Calculated properties

- LaVO4 [I4_1/a], (001) surface, 11.9 Å thick layer: HISS E_vac − E_CBM 3.13 eV
- CsI2Br [Pnma], (001) surface, 9.7 Å thick layer: HSEsol E_vac − E_CBM 3.78 eV
- BSe [Fmm2], isolated sheet, 1-layer-thick film: HISS E_vac − E_CBM 2.55 eV
- Bi5SbS3Te6, isolated sheet: r2SCAN (remark: doubtful) E_vac − E_CBM 4.44 eV
- B3PAsSb [Cm], (010) surface, 3.4 Å thick layer: HISS+SOC E_vac − E_CBM 3.86 eV
- CuF3, Br_{F} in a sheet, 1 out of 24: r2SCAN (remark: doubtful) E_vac − E_CBM 8.44 eV
- YFBr2, isolated sheet: LDA E_vac − E_CBM 3.99 eV
- CuGeSiP3, (010)-oriented slab, thickness t ≈ 8 Å (ordered-cell indices): vdW-DF3-opt1 E_vac − E_CBM 5.27 eV